non-crystalline In-Zn oxide of metal composition In:Zn = 1:2, In atom (bonded to 6 O; 3.56 Å from the defect) at an O vacancy (charge +2; the missing O was bonded to 4 Zn; nearest metals Zn at 2.0 Å, Zn at 2.1 Å, Zn at 2.3 Å, Zn at 2.5 Å and Zn at 3.5 Å) by LAK on r2SCAN geometries (remark: such values missed their lab check, which had only other elements; a learned potential made the glass; includes a lasting rearrangement of the glass) -> quadrupole coupling C_Q of ¹¹⁵In -218 MHz
h-BN (P6<sub>3</sub>/mmc, hexagonal), oxygen-magnesium pair (O<sub>N</sub>–Mg<sub>B</sub>), at the measured lattice, charge +1, spin 1/2, about Cs symmetry, nucleus: B with 3 N at 1.43 to 1.47 Å, 1.43 Å from the atom with the most spin, mean of 2 alike by PBEsol on HSE06 geometries -> isotropic ¹¹B hyperfine coupling a -0.30 MHz, axial ¹¹B hyperfine coupling b (A∥ = a + 2b) 3.99 MHz, quadrupole coupling eQVzz/h of ¹¹B 3.35 MHz, net spin on the atom (in its Voronoi cell) 0.013 electrons
the reaction Ru(C6H6)* + O* → Ru(cyclo[CCHCHCHCHCH])* + OH* on Ru(10-15) by harmonic transition-state theory on r2SCAN+rVV10//rev-vdW-DF2 (remark: the same calculation in rev-vdW-DF2 missed its lab check on barriers; an adsorbate's ring lies on the surface, and has nearly left its metal) -> log10 of the backward rate constant in s⁻¹ (300 °C, per site at unit coverages) 0.2
rearranged a-Si<sub>3</sub>N<sub>4</sub> slab with NH<sub>2</sub> and NH species, recoil ejection of N from the surface, PKA: N with 3 N–Si bonds to the surface, depth from topmost atom: 2.80 Å, direction: outward normal, cell: 1.16 nm², temperature: 0 K by HSE06 on r2SCAN geometries (remark: not checked against measurements; a learned potential made the glass) -> frozen-atom removal energy (to take neutral N far away with every atom frozen) 9.78 eV
amorphous oxide with a metal composition of In:Ga:Zn = 1:1:4, In atom (neighbours O at 2.06, 2.08 and 2.08 Å; nearest metal Zn at 3.07 Å; 1.89 Å from the defect) with the most spin in its sphere at an O vacancy with one H 3.6 Å away (charge 0; as H on metal; the missing O was bonded to 2 In and 2 Zn; the metals nearest to the vacant site are In at 1.9 Å, In at 2.2 Å, Zn at 2.3 Å, Zn at 2.5 Å and In at 3.5 Å) by HSE06 on r2SCAN geometries (remark: a learned potential made the glass; it may ionize in a larger cell; this form is never the stable one in HSE06) -> net s spin on the atom (in its PAW sphere) 0.090 electrons, net p spin on the atom (in its PAW sphere) 0.070 electrons, net d spin on the atom (in its PAW sphere) 0.012 electrons
hydroxylated monoclinic HfO<sub>2</sub>(-111) surface (2.3 terminal OH/nm², 2.3 bridging OH/nm²), surface O atom (bonded to 2 Hf, and to Ge of the adsorbate; 0.7 Å below the adsorbate-free surface's top heavy atom) beside reacted GeCl4 (split into Cl3Ge (on Hf and O) and Cl (on Hf)), adsorbed at a surface density of 0.76 × 10¹⁴ per cm² by r2SCAN+rVV10 (remark: other products may be lower) -> shortest bond length O-Hf 2.07 Å, longest bond length O-Hf 2.14 Å, bond length O-Ge (to the adsorbate) 1.82 Å
amorphous oxide with a metal composition of In:Ga:Zn = 1:2:1, O atom (neighbours Ga at 1.83 Å (which has 3 O), Ga at 1.88 Å (4 O), Ga at 2.00 Å (5 O); 2.79 Å from the defect) at an O vacancy (charge +1; the missing O was bonded to 3 Ga; nearest metals Ga at 1.8 Å, Ga at 1.9 Å, Ga at 2.2 Å, Zn at 2.8 Å and Ga at 3.5 Å) by LAK on r2SCAN geometries (remark: a learned potential made the glass; this form is never the stable one in HSE06) -> net s spin on the atom (in its PAW sphere) 0.006 electrons, net p spin on the atom (in its PAW sphere) 0.061 electrons
Si(111):H with one H on every atop site, band of the N-C stretch of CH2 bonded to C and N (mixed with the N-C stretch of CH3 bonded to N; 3 modes per cell) at the reacting site after the step Si-H* + Hf(NEtMe)4 → Si-Hf(NEtMe)3* + HNEtMe, A<sub>cell</sub> = 1.2 nm² by r2SCAN+rVV10 (remark: the product may have lower forms) -> mean length of the stretching bonds 1.454 Å, Cartesian force constant between the bond's two atoms (along the bond) 18.9 eV/Å², share of the named motion in the band 41 %
monoclinic ZrO<sub>2</sub> (P2<sub>1</sub>/c, monoclinic), tantalum-strontium pair (Ta<sub>Zr</sub>–Sr<sub>Zr</sub>), charge -2, spin 1/2, about C1 symmetry, nucleus: O with 1 Zr at 1.99 Å, 1 Ta at 2.00 Å and 1 Sr at 2.44 Å, 2.0 Å from the atom with the most spin by r2SCAN on HSE06 geometries -> net spin on the atom (in its Voronoi cell) 0.030 electrons
alpha-Al<sub>2</sub>O<sub>3</sub> (R-3c, rhombohedral), vanadium substitutional on aluminum, total spin moment of 2 μB in the 0 charge state and 3 μB in the -1 charge state by r²SCAN (remark: such energies were too low in their lab check) -> vertical emission energy if radiative (electron capture at charge 0) 1.67 eV, vertical photoionization energy (electron release from charge -1) 3.91 eV, vertical emission energy if radiative (hole capture at charge -1) 3.24 eV, vertical photoionization energy (hole release from charge 0) 5.48 eV
O vacancy with added H and OH near the interface of nitrided SiO2 on the polar faces of 4H-SiC, nitrided SiO<sub>2</sub>/4H-SiC(0001) Si-face interface 1, 0.9 Å into the amorphous SiO<sub>2</sub> by TASK (remark: one site in one model; a lower structure may be missing; the same calculation in HSE06 missed its lab check) -> transition level above valence band of 4H-SiC (+2/0) 0.47 eV
ZnTe (F-43m), interstitial Pt by r2SCAN+rVV10 -> distance from the Pt atom to its nearest neighbour, Zn (charge -1) 2.51 Å, distance from the Pt atom to its nearest neighbour, Zn (charge -2) 2.42 Å
B transport along the coincidence interface of Rh(111) with α-Al<sub>2</sub>O<sub>3</sub>(0001), Al-terminated, domain-matched at 3:1 surface unit cells, 30° twist, Al<sub>2</sub>O<sub>3</sub> carrying strains of -2.2% and -2.2% by RPBE (remark: the same calculation in r2SCAN missed its lab check; an idealized interface; the cell's two interfaces act on each other across the thin layer) -> activation energy including any defect formation (along [-101]) 1.27 eV, activation energy including any defect formation (along [1-21]) 1.27 eV
A-La<sub>2</sub>O<sub>3</sub>, vacancy-fluorine pair (V<sub>O</sub>–F<sub>O</sub>), charge -1, spin 1, on the O site with 6 La at a mean 2.73 Å and the O site with 4 La at a mean 2.39 Å, about Cs symmetry, nucleus: F with 6 La at 2.67 to 2.95 Å and 3 O at 2.96 to 3.06 Å, part of the defect, 4.91 Å from the atom with the most spin by PBEsol on HSE06 geometries (remark: in a test radical the isotropic part was over 25% off the all-electron value) -> isotropic ¹⁹F hyperfine coupling a 16.2 MHz, axial ¹⁹F hyperfine coupling b (A∥ = a + 2b) 3.16 MHz
4H-SiC (P6<sub>3</sub>mc, hexagonal), germanium-fluorine pair (Ge<sub>Si</sub>–F<sub>C</sub>), 4H polytype, charge 0, spin 1/2, on the hexagonal site of Si and the quasi-cubic site of C, about C1 symmetry, nucleus: Ge with 3 C at 1.95 to 2.06 Å, part of the defect, 3.53 Å from the atom with the most spin by HSE06 (remark: rough, as it's sensitive to the k-mesh; the isotropic part lacks core polarization) -> principal ⁷³Ge hyperfine value (smallest in size) -2.56 MHz, principal ⁷³Ge hyperfine value (middle in size) -2.65 MHz, principal ⁷³Ge hyperfine value (largest in size) -3.57 MHz
reaction Cu(hfac)(vtms)* → Cu(hfac)* + vtms* on Al-terminated θ-CuAl2(001) precovered with 5.5 C2H5 per nm², 1.83 nm² cell, hfac: hexafluoroacetylacetonate, vtms: vinyltrimethylsilane, SiC5H12 by optB88-vdW//rev-vdW-DF2 (remark: the same calculation in rev-vdW-DF2 missed its lab check on clean surfaces' barriers; the surface itself rearranges; no saddle was found on the path) -> energy of the proposed path's top relative to the gas-phase reactant 0.00 eV
alpha-quartz GeO<sub>2</sub> (P3<sub>1</sub>21, trigonal), germanium vacancy (V<sub>Ge</sub>), spin state with total moment 0 μB for defect charge -2 and 1 μB for defect charge -3, metastable form of the defect at charge -2 by HSE06 (remark: a lower electronic state was found; one charge is never the lowest (negative U); an unsure charge correction; such energies were too low in their lab check) -> vertical photoionization energy (electron release from charge -3) 5.19 eV, vertical emission energy if radiative (hole capture at charge -3) 0.39 eV
(CH3)2NNH2* → CH3N(CH2)NH2* + H* on acac-precovered Ir(111) (3.1 acac/nm²), 1.61 nm² cell, acac: acetylacetonate by harmonic transition-state theory on RPBE//rev-vdW-DF2 (remark: the layer has a lower arrangement that the search missed; the layer rearranges into a higher form than its reference, and a lower one may exist; the search may have missed a lower arrangement of the layer; may be too fast, as any rise to the separated fragments isn't counted) -> log10 of the reaction probability per collision from the gas (300 °C, if the layer doesn't block it) -28.3
V_O + 2H defect close to the orthorhombic Hf<sub>0.5</sub>Zr<sub>0.5</sub>O<sub>2</sub>(100)/amorphous SiO<sub>2</sub> interface, 1.9 Å deep in a-SiO<sub>2</sub>, measured from interface 1 by HISS (remark: one site in one model; the passivant doesn't stay bonded at the defect; the same calculation in HSE06 missed its lab check) -> transition level above valence band of orthorhombic Hf0.5Zr0.5O2 (+2/0) 4.33 eV, transition level above valence band of orthorhombic Hf0.5Zr0.5O2 (0/-2) 5.36 eV
wet-etch step in which H<sub>3</sub>PO<sub>4</sub> in water breaks the Hf-O bond of the HfO<sub>2</sub> cluster model Hf(OH)F<sub>2</sub>-OHf(OH)<sub>3</sub>, 3 further explicit waters, etchant at 1 mol/L, a second alternative to the lowest path found, a path on which the metal first binds the new group by LC-ωPBE-D3(BJ)/SMD//B3LYP-D4 (remark: this method missed its lab check; rough, as a constrained structure stands in for a saddle; the metal has fewer neighbors than in many solids, so may react far more easily than its film; the metal may hold too few waters; ωB97M-V's barriers on metals are below measured ones; forms with a further bridge, which can be much lower, were left out) -> Gibbs energy barrier at 25 °C (largest rise from the reactants or any minimum reached first) 53.3 kJ/mol
amorphous oxide with a metal composition of In:Ga:Zn = 1:4:1, O atom (neighbours Ga at 1.82 Å (which has 4 O), Ga at 1.87 Å (4 O), Ga at 2.19 Å (5 O); 2.62 Å from the defect) at an O vacancy (charge +2; the missing O was bonded to 2 Ga and 1 Zn; nearest metals Ga at 1.6 Å, Ga at 2.4 Å, Zn at 2.7 Å, Ga at 3.0 Å and Ga at 3.5 Å) by r²SCAN (remark: not checked against measurements; a learned potential made the glass; includes a lasting rearrangement of the glass; without the cell's charged background, about 0.2 eV higher per unit of positive charge; with the core hole its sign may differ) -> initial-state O 1s binding-energy shift (relative to its element's mean in the defect-free film) 0.57 eV, initial-state O 1s binding-energy shift (relative to the same atom without the defect) 0.89 eV
amorphous HfO<sub>2</sub> on single-layer WSe<sub>2</sub>, O atom (bonded to 4 Hf at 2.07 to 2.44 Å; 5.1 Å from the defect's centre; 3.0 Å into the amorphous HfO2 from the interface) at an O vacancy (charge 0; 6.4 Å into the amorphous HfO2 from the interface) in a stack by PBEsol ΔSCF on HSE06+D3(BJ) geometries (remark: atoms' shifts narrowly missed their lab check; one small model of the interface) -> core-level O 1s binding-energy shift (relative to the mean line inside the amorphous HfO2 without the defect) -0.18 eV, initial-state part of the O 1s shift (relative to the mean line inside the amorphous HfO2 without the defect) -0.15 eV, final-state (screening) part of the O 1s shift (relative to the mean line inside the amorphous HfO2 without the defect) -0.03 eV
C (Fd-3m, cubic), substitutional silver atom (Ag<sub>C</sub>), total spin moment of 2 μB in the -1 charge state and 1 μB in the -2 charge state by HISS (remark: the spin is unsure; this method missed its lab check) -> transition level above valence band (-1/-2) 4.82 eV, transition level below conduction band (-1/-2) 1.20 eV
O-vacancy defect near the interface of an amorphous ZrO<sub>2</sub> film on amorphous Al<sub>2</sub>O<sub>3</sub>, distance to interface 1 = 0.1 Å, in a-Al<sub>2</sub>O<sub>3</sub>, nearest neighbors 2 × Al, 1 × Zr by HSE06 (remark: one site in one model; includes a wider rearrangement of the stack; not converged with the cell's size; a lower structure may be missing; this method missed its lab check) -> effective correlation energy U (charge +1) -1.25 eV